Simulation summary

Compound, Symmetry, Functional, Computed band gap [eV]
VNi₁₄Si, "Pmmm, #47", r2SCAN meta-GGA, 0.00
Be4WN4, P3m1, HSE06 hybrid DFT, 1.24
Cu₁₆Al₁₆SnTe₁₅S₁₆, "P1, #1", B3LYP, 1.31
Ba13W10O39, R-3m, r2SCAN meta-GGA, 0.00